## SnY4Se2S [Imma, no. 74]
r2SCAN+rVV10 results
formation enthalpy: -1.82 eV per atom

## ZrMg8 [I4/mmm, no. 139]
r²SCAN results
volume: 22.3 Å3/atom

## Ca6Ge2O [Fm-3m]
r²SCAN results
CBM effective mass: 0.19 m₀

## Np2CrK2S6 [C2/m, no. 12]
r2SCAN+rVV10 results
band center ε_5f − E_VBM of occupied Np states: -0.96 eV
S 3p PDOS per atom integrated over occupied states: 4.7
band center ε_3p − E_VBM of occupied S states: -3.08 eV